- PbLaBiO4 in I4mm: r2SCAN formation enthalpy -2.11 eV/atom
- Na3SrW4O7N5 in P1: r2SCAN formation enthalpy -1.69 eV/atom
- CaCu4Zn2 in I4/mmm: r2SCAN formation enthalpy -0.13 eV/atom
- BiThTe in I4/mmm: r2SCAN+rVV10 formation enthalpy -1.06 eV/atom
- SbOF3 in P4_2/mnm: r2SCAN+D4 formation enthalpy -2.11 eV/atom
- Zr5Pb3N in P6_3/mcm: r2SCAN formation enthalpy -0.73 eV/atom
- TmPd4Al in I4/mmm: r2SCAN formation enthalpy -0.99 eV/atom
- HoNiP2 in I-4m2: r2SCAN formation enthalpy -1.16 eV/atom
- ThSiTe in I4/mmm: rev-vdW-DF2 formation enthalpy -0.92 eV/atom
- Li2CuSi2 in I4_1/amd: r2SCAN formation enthalpy -0.23 eV/atom
- PtCuIn3Sn in Pmm2: PBEsol formation enthalpy -0.26 eV/atom
- Ti3N2H in R3m: PBEsol formation enthalpy -1.51 eV/atom
- SeO2 in P212121: r2SCAN formation enthalpy -0.68 eV/atom [lab value: SeO2 (P42/mbc): formation enthalpy -236.1 kJ/mol (298 K)]
- MgNi2Si2 in I4/mmm: r2SCAN formation enthalpy -0.40 eV/atom
- PbTe in P6_3/mmc: r2SCAN+rVV10 formation enthalpy -0.45 eV/atom [lab value: PbTe (Fm-3m): formation enthalpy -69.5 kJ/mol]
- AgAsSe in P-3m1: r2SCAN+rVV10 formation enthalpy 0.00 eV/atom
- SrCuScS3 in Cmcm: r2SCAN formation enthalpy -1.86 eV/atom
- stannite-type Cu2ZnSiTe4: HSE06 formation enthalpy -0.31 eV/atom
- ordered BiI0.75Br0.25 in Cmc2_1: r2SCAN+rVV10 formation enthalpy -0.38 eV/atom
- TaRh2B2 in Imm2: r2SCAN formation enthalpy -0.61 eV/atom
- Tl3SI in P4mm: r2SCAN formation enthalpy -0.41 eV/atom
- Pt2Au in P6_3mc: r2SCAN formation enthalpy 0.05 eV/atom
- YScBrCl2 in C2/m: r2SCAN+rVV10 formation enthalpy -1.99 eV/atom
- TiGeTe6 in C2/m: r2SCAN+rVV10 formation enthalpy -0.34 eV/atom
- LiPdH in I4_1md: PBEsol formation enthalpy -0.40 eV/atom
- RbAu in P2_12_12_1: r2SCAN formation enthalpy -0.31 eV/atom
- NH2F7 in Cmm2: r2SCAN+rVV10 formation enthalpy -0.95 eV/atom
- MoP2Se2 in P3m1: r2SCAN+D4 formation enthalpy -0.43 eV/atom
- NaNiSe in P4/nmm: r2SCAN formation enthalpy -0.61 eV/atom
- Y2TiAl3 in R-3m: r2SCAN formation enthalpy -0.49 eV/atom
- RbIr2P2 in I4/mmm: r2SCAN formation enthalpy -0.75 eV/atom
- RbBaInAs2 in Cmc2_1: HSE06 formation enthalpy -0.79 eV/atom